{"formula": "Zr at the Σ7 (111) twist grain boundary in fcc Cu", "case": "substituting on the most open Cu site, one solute atom per 1.16 nm²", "xc": "DFT-r2SCAN", "remark": "this method missed its lab check", "dopant or impurity segregation energy, bulk Cu substitutional site as zero (negative if trapped) [eV]": -0.59}